First-principles data

| Crystal | Space group | Case | Theory | Remark | Result |
|---|---|---|---|---|---|
| Pb9Si7 | Cm | - | PET-MAD-S 1.6 (machine-learned potential) | - | B$_0$ 46 GPa |
| Sn$_2$BiNaO$_6$ | #123 | - | SevenNet-0+D3(BJ) (machine-learned potential) | without LO-TO splitting | highest phonon wavenumber at q = 0 (without LO–TO splitting) 782 cm-1 |
| Al$_4$NiRu | #166 | biaxial ε$_∥$ = +3%, (10$\bar{1}$0) plane | rSCAN | - | electronic DOS in a window of about ±0.2 eV centered on the Fermi energy 0.512 states/eV per atom |
| SnAuAgMg | #216 | - | PET-OMAD-S (machine-learned potential) | without LO-TO splitting | highest phonon wavenumber at q = 0 (without LO–TO splitting) 186 cm-1 |
| Ga3PAs2 | Cc | +2.25% biaxial strain in the (010) plane, other dimensions held | DFT-r2SCAN | - | conduction-band effective mass 0.06 m_e |
| SnAl$_2$SrO$_6$ | #155 | under an applied pressure of 12 GPa | CHGNet 0.3.0 (machine-learned potential) | - | atomic volume 10 A^3/atom |
| Ba3Mn2O7 | I4/mmm | - | PBE+U | - | a 4.038 angstrom; unit-cell edge length c 21.13 angstrom |
| Au$_3$PS$_3$ | #161 | - | DFT-r2SCAN | - | mass density 7.861 g/cm³; average nearest-neighbor distance 2.230 angstrom; a 10.71 angstrom; unit-cell edge length c 9.158 angstrom; mean distance d$_{avg}$ of the 3 nearest atoms from the Au site 2.674 angstrom |